an O vacancy near the interface of monoclinic HfO2(001) on amorphous SiO2 (1.5 Å into the monoclinic HfO2 from interface 1, total charge 0, reaction: the O vacancy + H2 → 2 H on its cations) was studied in r²SCAN (remark: one path at one site in one model; the H2 is bound to the site; not checked against measurements), where its final-state energy relative to the isolated neutral site and gas-phase H2 equals -1.54 eV.
Within HISS, a regular Si–O bond near the a-SiO2/a-InGaZnO4 interface (model 2) (0.8 Å into the amorphous SiO2 from interface 2, total charge 0, reaction: Si-O + H2 → Si-H + H-O) (remark: one path at one site in one model; an end point may not be fully relaxed; not checked against measurements) is found to have a final-state energy relative to the isolated neutral site and gas-phase H2 of 1.80 eV.
Within r²SCAN, near-interfacial V_O in an amorphous Al2O3/InGaZn4O7 bilayer, both layers amorphous (5.2 Å into the amorphous Al2O3 from interface 1, total charge 0, reaction: the O vacancy + H2 → 2 H on its cations) (remark: one path at one site in one model; may include a change elsewhere in the stack; not checked against measurements) is found to have a final-state energy relative to the isolated neutral site and gas-phase H2 of -1.00 eV.
Within RPBE, an O vacancy near the interface of amorphous HfO2 on amorphous InGaZnO4 (0.7 Å into the amorphous HfO2 from interface 2, total charge 0, reaction: the O vacancy + H2 → 2 H on its cations) (remark: one path at one site in one model; not checked against measurements) is found to have a final-state energy relative to the isolated neutral site and gas-phase H2 of 0.56 eV.
Within r2SCAN+rVV10, a regular In-O bond near the interface of amorphous Al2O3 on bixbyite In2O3(001) (0.6 Å into the bixbyite In2O3 from interface 2, total charge 0, reaction: In-O + H2 → In-H + H-O) (remark: one path at one site in one model; the end is hardly a minimum; not checked against measurements) is found to have a final-state energy relative to the isolated neutral site and gas-phase H2 of 1.79 eV.
Within HISS, near-interfacial V_O in an amorphous HfO2/InGa3Zn2O8 bilayer, both layers amorphous (0.2 Å into the amorphous HfO2 from interface 1, total charge 0, reaction: the O vacancy + H2 → 2 H on its cations) (remark: one path at one site in one model; may include a change elsewhere in the stack; the products have a lower arrangement; not checked against measurements) is found to have a final-state energy relative to the isolated neutral site and gas-phase H2 of 0.32 eV.
an O vacancy near the amorphous Al2O3/β-Ga2O3(-201) interface (5.0 Å into the amorphous Al2O3 from interface 1, total charge 0, reaction: the O vacancy + H2 → 2 H on its cations) was studied in r2SCAN+rVV10 (remark: one path at one site in one model; not checked against measurements), where its final-state energy relative to the isolated neutral site and gas-phase H2 equals -0.41 eV.